Calculated properties

We ran DFT-r2SCAN on NaLuTe₂ (P3̄m1, #164) and found that its formation energy is -1.50 eV atom⁻¹.

When chalcopyrite CdGeAs₂ (I4̄2d, #122) (at 2 GPa) is calculated with DFT-r2SCAN, the lowest zone-centre optic mode frequency (negative when imaginary) is 43.03 1/cm.

When Ti₂Sn₃C₅ (P3m1, #156) is calculated with DFT-PBEsol, the elastic modulus C13 is 88.41 GPa, the elastic modulus C33 is 204.7 GPa, the elastic modulus C44 is 75.56 GPa, the Poisson's ratio (Hill) is 0.288, the longitudinal sound speed in the polycrystalline material is 6.414 km/s and the transverse sound velocity vt of the polycrystalline aggregate is 3.498 km/s.

When ordered Hf₀.₅Ti₀.₅Fe₂ (F4̄3m, #216) is calculated with AM05 (remark: doubtful), the net spin moment is 0.96 Bohr magnetons per atom.

We ran rev-vdW-DF2 on NaLaIn2Cl6 (R3) and found that its orientationally averaged effective hole mass (harmonic average) is 2.790 mₑ.

When Ba₂SnOS₃ (Immm, #71) is calculated with MS-PBEl, the formation energy is -1.63 eV atom⁻¹.

We ran PET-OMat-S (machine-learned potential) on InAg₂Sb (R3̄m, #166) (remark: doubtful: it relaxed to a cell whose proportions differ from the given one's by over 8%) and found that its cell volume per atom is 22.8 Å^3/atom.

When NbCuAl (P4/nmm) is calculated with MACE-MPA-0 (machine-learned potential), the bulk modulus is 118 GPa.

We ran PET-MAD-S 1.6 (machine-learned potential) on ordered Cd₀.₇₅Zn₀.₂₅Se (P4̄m2, #115) and found that its elastic modulus C44 is 25.94 GPa, its Poisson's ratio (Hill) is 0.336, its longitudinal sound speed in the polycrystalline material is 3.723 km/s, its transverse sound velocity vt of the polycrystalline aggregate is 1.849 km/s and its Debye temperature from elastic constants is 205.4 K.

We ran MVS on TiFe₂Co₂Au (Imm2, #44) (remark: doubtful) and found that its computed band gap Eg is 0.00 eV.

We ran DFT-PBEsol on Ti₄AuZn (P4/mmm, #123) (remark: without LO-TO splitting) and found that its highest phonon wavenumber at q = 0 (without LO–TO splitting) is 297 1/cm.

When ordered AsSeI₀.₂₅Br₀.₇₅ (Cm, #8) is calculated with HSE06+D3(BJ), the cell volume per atom is 26.1 Å^3/atom.

We ran PET-OMAD-S+D3(BJ) (machine-learned potential) on In₆WO₁₂ (R3̄, #148) (ε_biax = +3% in the (0001) plane) and found that its E_strained − E_unstrained is 16.53 meV per atom and its avg. in-plane stress (+ = tension) is 6.850 GPa.

When IrGa₂ (Fm3̄m, #225) is calculated with SevenNet-0 (machine-learned potential), the lowest zone-centre optic mode frequency (negative when imaginary) is 142.6 1/cm.

We ran PET-OMat-S (machine-learned potential) on RbCsSe (P4/nmm, #129) (remark: without LO-TO splitting) and found that its highest phonon wavenumber at q = 0 (without LO–TO splitting) is 119 1/cm.

When LaFBr₂ (P6₃/mmc, #194) (ε_[112̄0] = +0.75%, uniaxial) is calculated with PET-MAD-S 1.6+D3(BJ) (machine-learned potential), the E_strained − E_unstrained is 0.338 meV per atom and the uniaxial stress σ (positive in tension) is 0.561 GPa.

When ordered Cd₀.₅Zn₀.₅In₂O₄ (R3m, #160) (+1.6% biaxial strain in (0001), no Poisson relaxation) is calculated with DFT-HSE06 (remark: without LO-TO splitting), the highest phonon wavenumber at q = 0 (without LO–TO splitting) is 615 1/cm.

When CaPdAuP₂ (I4̄m2, #119) is calculated with PET-OMat-S (machine-learned potential), the formation energy is -0.64 eV atom⁻¹.

We ran PET-OMat-S+D3(BJ) (machine-learned potential) on CaAg₂SiTe₄ (I4̄2m, #121) (remark: doubtful: it relaxed to a cell whose proportions differ from the given one's by over 8%; without LO-TO splitting) and found that its highest phonon wavenumber at q = 0 (without LO–TO splitting) is 348 1/cm.

We ran rVV10 on ordered GaAlTe₂.₅S₀.₅ (Cm, #8) (remark: doubtful: the cells may differ in a second way, such as a distortion that only some of them made, so their differences needn't come from the stated change) and found that its highest Γ-point phonon frequency of the simulation cell is 341.6 1/cm.

We ran DFT-PBEsol on W₃Ru (Fm3̄m, #225) and found that its DOS near EF (about ±0.2 eV) is 1.055 states/eV per atom, its mean Fermi speed is 4.054 10⁵ m/s, its GH is 110.8 GPa, its E_Hill is 298.1 GPa, its elastic modulus C11 is 424.0 GPa and its elastic modulus C12 is 270.7 GPa.

We ran DFT-PBEsol on antifluorite Li₂O (ε_[001] = -0.5%, uniaxial) and found that its E_strained − E_unstrained is 0.213 meV per atom and its uniaxial stress σ (positive in tension) is -1.032 GPa.

We ran DFT-PBEsol on PtNi₃ (R3̄m, #166) (remark: without LO-TO splitting) and found that its highest phonon wavenumber at q = 0 (without LO–TO splitting) is 293 1/cm.

When Ba₂HgS₂Br₂ (C2/m, #12) is calculated with mBEEF, the formation energy is -1.88 eV atom⁻¹.